First-principles data

Q: What does r²SCAN give for Ni_Si-V_Si pair in NiSi<sub>2</sub> (Fm-3m) (remark: this method missed its lab check on diffusion in compounds; which defect holds an off-stoichiometry is unsure)?
A: The diffusion activation energy Q, E<sub>f</sub> + E<sub>m</sub>, stoichiometric composition at 300 °C is 3.68 eV.

Task: estimate the PBEsol result for Ir–Si vacancy pair in IrSi (Pnma) (remark: the same calculation in r2SCAN missed its lab check on diffusion in compounds; the perfect crystal would probably distort at 0 K; a lower path may exist; the crystal distorts easily, so it may depend on the cell; may not be converged with the cell's size).
Answer: Q<sub>a</sub> (E<sub>f</sub> + E<sub>m</sub>), stoichiometric crystal at 300 °C 5.17 eV, Q<sub>b</sub> (formation plus migration), stoichiometric composition at 300 °C 4.77 eV and activation energy for diffusion along c (formation + migration), stoichiometric crystal at 300 °C 5.17 eV

Task: estimate the PBEsol result for a Si<sub>i</sub> center in Ru<sub>2</sub>Si (Pnma) (remark: the same calculation in r2SCAN missed its lab check on diffusion in compounds; a lower path may exist).
Answer: activation energy for diffusion along c (formation + migration), stoichiometric crystal at 300 °C 4.03 eV

Task: estimate the RPBE result for Al-Ti divacancy in Al2Ti (Cmmm) (with the a axis shorter than b) (remark: the same calculation in r2SCAN missed its lab check on diffusion in compounds; a lower path may exist).
Answer: activation energy for diffusion along c (formation + migration), stoichiometric crystal at 300 °C 4.31 eV

Task: estimate the r²SCAN result for a V<sub>Si</sub> center in TiSi<sub>2</sub> (Cmcm) (remark: this method missed its lab check on diffusion in compounds).
Answer: activation energy for diffusion along c (formation + migration), stoichiometric crystal at 300 °C 1.18 eV

Q: What does r²SCAN give for Rh_Si-V_Si pair in Rh<sub>2</sub>Si (Pnma) (remark: this method missed its lab check on diffusion in compounds; a lower path may exist)?
A: The activation energy for diffusion along c (formation + migration), stoichiometric crystal at 300 °C is 5.60 eV.